First-principles data

Ru(CH2C(CH)CH2)(C6H6) adsorbed on Ru(0001) precovered with 12.6 O per nm², 1.59 nm² cell; rev-vdW-DF2; adsorbate net charge from Bader charge analysis: 0.46 e; adsorption-induced work function shift Δφ: -1.78 eV; highest-frequency harmonic mode of the adsorbate: 3136 1/cm
Mo(CH2CHCH2)Cp(CO)2 adsorbed on Mo(110) precovered with 1.1 (Cp) per nm², 1.75 nm² cell; rev-vdW-DF2 (remark: it may split as it lands); adsorbate net charge from Bader charge analysis: -2.86 e; adsorption-induced work function shift Δφ: -0.48 eV; highest-frequency harmonic mode of the adsorbate: 3161 1/cm